Simulation summary

| Crystal | Symmetry | Method | Remark | Calculated VBM–CBM gap [eV] |
|---|---|---|---|---|
| monoclinic Cs₄Al₂O₄(O₂) | C2/m, #12 | r2SCAN0 | - | 3.9 |
| rhombohedral SrB₂O₄ (strontium metaborate) | R-3c, #167 | HSE06 hybrid DFT | - | 6.8 |
| cubic BaMo₂O₆ | Fm-3m, #225 | r2SCAN+rVV10 | - | 0.0 |
| tetragonal DyCu₂Ge₂ | I4/mmm, #139 | r2SCAN meta-GGA | 4f levels left out | 0.0 |
| orthorhombic BaTe₂O₆ | Cmcm, #63 | HSE06 hybrid DFT | - | 3.4 |
| rhombohedral Li₂ScMgSnSb | R3m, #160 | HSE06 hybrid DFT | - | 0.0 |
| Cs2In3 | I4/mmm | r2SCAN meta-GGA | - | 0.0 |
| monoclinic MgGeSe₃ | Pm, #6 | r2SCAN meta-GGA | - | 1.1 |